Simulation summary

Formula & Case & Functional & Remark & Free energy of the pre-reaction complex with respect to the isolated reactants at 25 °C [kJ/mol] & G(TS1) − G(separated reactants) for Si–O bond formation with H transfer at 25 °C [kJ/mol] & Gibbs free energy at 25 °C of adduct intermediate Int1 referenced to the infinitely separated reactants [kJ/mol] & ΔG of the second intermediate vs. separated reactants (adduct, 25 °C) [kJ/mol] & G(INT3, adduct) − G(separated reactants) at 25 °C [kJ/mol] & Gibbs energy of the fourth transition state relative to the separated reactants (Si-N breaks and 3 H transfers, 25 °C) [kJ/mol] \\
\hline
hydrolytic Si–N scission by the acid H$_3$O⁺(aq) in a SiF$_3$-NH$_2$ cluster representing silicon nitride & microsolvated by 3 extra waters, 1 mol/L etchant, associative route & LC-ωPBE-D3(BJ)/SMD//B3LYP-D4 & this method missed its lab check; probably too high, as the hydronium must stay beside the bond & 40.5 & 57.3 & 37.9 & -14.9 & -28.8 & 25.8 \\